First-principles data

Q: What does a mean-field microkinetic model on optB88-vdW//rev-vdW-DF2 (worse than guessing on published processes) give for thermal ALD of Ru on Ru(0001) from Ru(acac)2(CO)2, then O2, then CH3OH (doses: 10 Pa for 2 s then 100 Pa for 10 s then 100 Pa for 10 s, with 5 s purges, acac: acetylacetonate) (remark: this model missed its lab check; the model has no sink for the precursor's carbon, so any that stays limits growth)?
A: The minimum temperature of the ALD window, scanned from 50 to 400 °C is 100 °C.

Task: estimate the a mean-field microkinetic model on optB88-vdW//rev-vdW-DF2 (worse than guessing on published processes) result for the Rh(EtCp)(chd)/purge/CH$_{3}$CH$_{2}$I/purge/H$_{2}$/purge sequence for thermal ALD of Rh on Rh(111) (doses: 10 Pa for 2 s then 100 Pa for 10 s then 100 Pa for 10 s, with 5 s purges, chd: 1,3-cyclohexadiene) (remark: this model missed its lab check; the model has no sink for the precursor's carbon, so any that stays limits growth).
Answer: minimum temperature of the ALD window, scanned from 50 to 400 °C 300 °C

Task: estimate the a mean-field microkinetic model on rev-vdW-DF2 (worse than guessing on published processes) result for Ir deposition on an Ir(111) substrate by thermal ALD with sequential exposures to Ir(C5H7O2)(CO)$_{2}$ and H$_{2}$ (doses: 10 Pa for 2 s then 100 Pa for 10 s, with 5 s purges, acac: acetylacetonate) (remark: this model missed its lab check; the model has no sink for the precursor's carbon, so any that stays limits growth; rests on which adsorbates are assumed to crowd each other; the precursor may go on decomposing, so the real window may end far lower; the film may be impure).
Answer: minimum temperature of the ALD window, scanned from 50 to 400 °C 150 °C